1. MnBiTe3 in C2/m: r2SCAN+rVV10 largest atomic spin magnetic moment 3.484 Bohr magnetons